With MACE-MPA-0 (machine-learned potential), we obtain for Pt₃Si (Pm3̄m, cubic) an incompressibility of 253 GPa.